Crystal & Space group & System & Functional & Remark & Specific surface energy [J m-2] \\
\hline
O7 Sc2 Ti2 & Fd-3m, No. 227 & (331) surface plane & r²SCAN & perhaps lowered by a distortion & 1.00 \\
Au1 Rh1 Te4 & C2/m, No. 12 & (100) surface plane & r²SCAN+rVV10 & - & 0.44 \\
Zr2Be3Si & Fmmm & (102) surface & r²SCAN & - & 2.18 \\
Au2 Pd7 Ta3 & I4/mmm, No. 139 & (114) surface plane & r²SCAN & - & 2.04 \\
C1 N4 Sr4 & Pnma, No. 62 & (001) surface plane & r²SCAN & - & 0.56 \\
Ba1 S3 Sn1 & Pnma, No. 62 & (110) surface plane & r²SCAN & - & 0.42 \\
Ag2 S1 & Cmcm, No. 63 & (010) surface plane & r²SCAN & - & 0.27 \\
Ba1 Cu2 S4 Sn1 & P3$_1$21, No. 152 & (10-11) surface plane & r²SCAN+rVV10 & may be polar & 0.65 \\
Ba1 O3 Sr2 & P-3m1, No. 164 & (10-12) surface plane & r²SCAN & - & 0.52 \\
In1 Mg3 Rh1 & Cmcm, No. 63 & (001) surface plane & r²SCAN & - & 1.09 \\
In7 Te10 & R32, No. 155 & (10-10) surface plane & r²SCAN+rVV10 & perhaps lowered by a distortion & 0.36 \\
Zr3In & Pm-3m & (110) surface & r²SCAN & - & 1.86 \\
AgCu2GeTe4 & I-42m & (102) surface & r²SCAN+rVV10 & - & 0.54 \\
Ge3 Se2 Te1 & Cmc2$_1$, No. 36 & (001) surface plane & r²SCAN+rVV10 & - & 0.14 \\
Co9 Hf2 Tb1 & R-3m, No. 166 & (01-18) surface plane & r²SCAN & - & 2.24 \\
Eu1 Sn2 Zn2 & P4/nmm, No. 129 & (112) surface plane & r²SCAN+rVV10 & - & 0.79 \\